Calculated properties

HfSiO4 glass, reaction Hf-O + H2S → Hf-SH + H-O of one molecule with one Hf-O bond, transition structure for attack on a 2.09 Å bond picked for a low-energy TS, target Hf 6-fold coordinated by O, leaving O 3-fold by Hf at 97° and 151° to the bond; r²SCAN+rVV10 (remark: a learned potential made the glass; other bonds change too; the attacked bond doesn't fully break); imaginary frequency ωi of the unstable mode in an otherwise rigid glass: 673 cm⁻¹; separation between the Hf under attack and the departing O: 2.19 angstrom; interatomic distance from the attacked Hf center to the S of the reacting molecule: 2.76 angstrom; d(S_molecule–H_transferred): 1.61 angstrom; O(leaving)–H(transferred) distance: 1.25 angstrom